## Ba2PtGa [P2_1/m]
r2SCAN results
states at the Fermi level per eV per atom of its element (Ba 5d): 0.79
states at the Fermi level per eV per atom of its element (Pt 5d): 0.30
states at the Fermi level per eV per atom of its element (Ga 4s): 0.037
states at the Fermi level per eV per atom of its element (Ga 4p): 1.04